First-principles data

* Ca₂Al₂Te₅ (space group P3̄m1, #164): PBEsol+D3(BJ) hole effective mass m_h* harmonically averaged over directions 0.415 m0
* Li₂SiSeO₆ (space group R3, #146), using the Li₂SiTeO₆ cell parameters: r2SCAN hole effective mass m_h* harmonically averaged over directions 3.031 m0, VRH shear modulus G 49.03 GPa, polycrystalline Young's modulus (Hill) 120.3 GPa, C11 287.3 GPa, C12 74.05 GPa
* SrAg₂SiO₃Se (space group P1, #1): TPSS hole effective mass m_h* harmonically averaged over directions 0.760 m0
* C₄H₈N₂O₂Se (space group P1̄, #2), (010) plane strained biaxially by +0.5%: r²SCAN+D3(BJ)-ATM hole effective mass m_h* harmonically averaged over directions 3.873 m0
* CH₄N₂Se (space group P4̄2₁m, #113), (001) plane strained biaxially by +3%: LDA (remark: doubtful) hole effective mass m_h* harmonically averaged over directions 2.353 m0
* Pb₄GaTaO₈ (space group Cmmm, #65): MS0 hole effective mass m_h* harmonically averaged over directions 0.452 m0
* MgPbP₂ (space group I4̄2d, #122), [001] axis strained by +2.4%, remaining dimensions unchanged: GAM hole effective mass m_h* harmonically averaged over directions 0.206 m0, median optical transition energy 2.630 eV, strain energy E_s 3.275 meV atom⁻¹, σ (uniaxial, tension positive) 1.671 GPa
* KRuF₆ (space group R3̄, #148): vdW-DF-cx hole effective mass m_h* harmonically averaged over directions 5.518 m0, highest spin moment of any atom 1.967 μB
* PtTl₂F₆ (space group P3̄m1, #164): BEEF-vdW (remark: doubtful) hole effective mass m_h* harmonically averaged over directions 4.138 m0
* B2CSe (space group I-42d): PBEsol hole effective mass m_h* harmonically averaged over directions 0.347 m0
* HgZn3S4 (space group P3m1): r2SCAN hole effective mass m_h* harmonically averaged over directions 0.498 m0
* SnSbSe (space group Pnna), on the lattice of SnAsSe: r²SCAN+rVV10 hole effective mass m_h* harmonically averaged over directions 0.477 m0
* Cs2BaSn2Te4 (space group C2/m): r2SCAN hole effective mass m_h* harmonically averaged over directions 0.619 m0
* KAg₂PCl₆ (space group R3, #146): PBEsol hole effective mass m_h* harmonically averaged over directions 2.169 m0
* CFN (space group Imm2, #44): HSE03 (remark: doubtful) hole effective mass m_h* harmonically averaged over directions 4.059 m0
* PbZn₃Se₂Te₂ (space group Pmm2, #25), using the CdZn₃Se₂Te₂ cell parameters: optB88-vdW (remark: doubtful) hole effective mass m_h* harmonically averaged over directions 0.329 m0
* ordered Bi₂Se₀.₅S₀.₅Te₂ (space group Pm, #6): OFR2 hole effective mass m_h* harmonically averaged over directions 0.327 m0
* C14H6Br2O2 (space group P-1), at 4 GPa: LDA (remark: doubtful) hole effective mass m_h* harmonically averaged over directions 3.179 m0
* Mn₂GeI₆ (space group P3̄1m, #162): TASK hole effective mass m_h* harmonically averaged over directions 1.246 m0, highest spin moment of any atom 4.516 μB
* C3Se2 (space group Cmce): TASK hole effective mass m_h* harmonically averaged over directions 0.756 m0
* RbBe₄As₃ (space group P4/mmm, #123), using the CsBe₄As₃ cell parameters: PBEsol hole effective mass m_h* harmonically averaged over directions 0.250 m0
* Ag₃AsS₄ (space group Pmn2₁, #31), (100) plane strained biaxially by +1%: PBEsol (remark: doubtful: the gap is so narrow that the bands may be inverted) hole effective mass m_h* harmonically averaged over directions 0.332 m0
* La₄PtO₈ (space group Cmmm, #65), pressurized to 6 GPa: r²SCAN+D3(BJ)-ATM hole effective mass m_h* harmonically averaged over directions 7.876 m0
* Al5PSb4 (space group R3m), +1.5% biaxial strain in the (0001) plane, other dimensions held: PBEsol (remark: doubtful: the gap is so narrow that the bands may be inverted) hole effective mass m_h* harmonically averaged over directions 0.173 m0